amorphous In-Ga oxide (In:Ga = 2:1), In atom (bonded to 6 O; 3.75 Å from the defect) at an O vacancy (charge 0; the missing O was bonded to 2 In and 1 Ga; nearest metals In at 1.6 Å, Ga at 1.7 Å, In at 2.6 Å, In at 3.3 Å and In at 3.6 Å) by LAK on r2SCAN geometries (remark: such values missed their lab check, which had only other elements; a learned potential made the glass) -> ¹¹⁵In NMR quadrupolar coupling parameter C_Q -215 MHz
amorphous indium zinc oxide with an atomic In:Zn ratio of 2:1, In atom (bonded to 6 O; 3.93 Å from the defect) at an O vacancy (charge +2; the missing O was bonded to 4 In; nearest metals In at 2.4 Å, In at 2.4 Å, In at 2.7 Å, In at 2.9 Å and Zn at 3.6 Å) by r2SCAN meta-GGA (remark: such values missed their lab check, which had only other elements; a learned potential made the glass) -> ¹¹⁵In NMR quadrupolar coupling parameter C_Q -350 MHz, asymmetry η<sub>Q</sub> of the quadrupole coupling tensor 0.29